When rhombohedral ordered AlP0.5As0.5 (R3m, No. 160) ((0001) in-plane biaxial strain of -1%) is calculated with HSE06@PBE, the computed band gap is 1.97 eV.
When Bi2S3 (Pnma) is measured, the smallest direct gap is 1.7 eV (electrodeposited film). When bismuthinite (bismuth trisulfide) (Pnma, No. 62) is calculated with LDA, the computed smallest direct gap is 1.145 eV.